According to DFT (LDA), TcRb2Cl2Br4 in #139 has an E_f of -1.5 eV atom⁻¹. At the MS-B86bl level, Al4AgCuCo2 in #21 shows an E_f of -0.3 eV atom⁻¹. According to DFT-r2SCAN, Ga9Cu2Sc3 in #71 has an E_f of -0.4 eV atom⁻¹. According to DFT-r2SCAN, GaIn3AsSb3 in #160 has an E_f of -0.3 eV atom⁻¹. At the BLYP level, Na3LiS4 in C222 (remark: doubtful: it includes the strain energy of another functional's geometry) shows an E_f of -0.9 eV atom⁻¹. At the SG4 level, RuTi3Zr2N6 in #12 (remark: doubtful: it includes the strain energy of another functional's geometry) shows an E_f of -1.4 eV atom⁻¹. At the DFT-r2SCAN level, Hg3SSe2 in Cc shows an E_f of -0.2 eV atom⁻¹. At the DFT-r2SCAN level, Co7Ni2Cu in P3m1 shows an E_f of 0.0 eV atom⁻¹. At the DFT (LDA) level, In4Ga2SbP5 in C2 (remark: doubtful: it includes the strain energy of another functional's geometry) shows an E_f of -0.2 eV atom⁻¹. According to MS2, Mg2Ge2SbAs2P in #5 has an E_f of -0.3 eV atom⁻¹. According to DFT-r2SCAN, Ge4Sn4SeSTe6 in I4mm has an E_f of -0.1 eV atom⁻¹. At the DFT-PBEsol level, Nb2TaHf3C6 in #12 shows an E_f of -0.9 eV atom⁻¹.